Calculated properties

| formula | space group | system | theory | density of states within about 0.4 eV of the Fermi level [states/eV per atom] |
|---|---|---|---|---|
| Al3 Cu1 Ge2 Mg3 | P31m | - | PBEsol+D3(BJ) | 0.275 |
| Ta2MoS5Se | - | sheet | HSE | 0.472 |